Calculated properties

| compound | space group | method | mean distance from In to its 10 nearest neighbours [Å] |
|---|---|---|---|
| Al3 Ga1 In1 Pt1 | I2₁2₁2₁, No. 24 | DFT (r2SCAN) | 2.918 |